DFT results

| Compound | Space group | Theory | Average volume per atom [A^3/atom] |
|---|---|---|---|
| Fe3CoPt4Ni6 | Pm, No. 6 | EAM (force field) | 12.0 |